Cu3AuAg6 (C2); r²SCAN; mean Au–neighbor distance (12 nearest neighbors) 2.824 Å; mean Cu–neighbor distance (12 nearest neighbors) 2.798 Å
Ag5AuGe2 (Amm2); PBEsol; mean Au–neighbor distance (12 nearest neighbors) 2.878 Å